DFT results

We ran DFT (r2SCAN) on a Zn atom (bonded to 4 O; 1.67 Å from the defect) at an O vacancy (charge 0; the missing O was bonded to 1 In, 1 Ga and 2 Zn; nearest metals Zn at 1.7 Å, Zn at 1.7 Å, Ga at 1.7 Å, In at 2.4 Å and In at 3.4 Å) in a-InGaZnO4 model prepared by cooling at 270 K/ps (remark: such values missed their lab check; a learned potential made the glass; includes a lasting rearrangement of the glass) and found that its ⁶⁷Zn quadrupole coupling constant (C_Q) is -20.9 MHz and its asymmetry parameter η of the electric field gradient tensor is 0.45.